Simulation summary

Calculations on Sc$_{3}$Au$_{2}$Sn [Cmmm] with r2SCAN yield an interband ε2 (3 eV) of 12 and an interband ε2 (5 eV) of 9.8. With r2SCAN, we obtain for Rb$_{2}$Pa(PO$_{4}$)$_{2}$ [P-3] a sizes of spin moments (with spin-orbit coupling, Pa) of 0.76 μB and a net spin moment (with spin-orbit coupling) of 0.94 μB per formula unit.